compound	system	method	remark	core-level N 1s binding-energy shift (relative to N bonded to C and N in gaseous triazole, after adding the adsorbate-free surface's work function) [eV]
Mo(110) (clean surface)	N atom (bonded to C and N, and to Mo of the surface) of intact adsorbed 1,2,4-triazole, adsorbed at an areal density of 0.89/nm²	RPBE ΔSCF on r²SCAN+rVV10 geometries	not checked against measurements	-2.54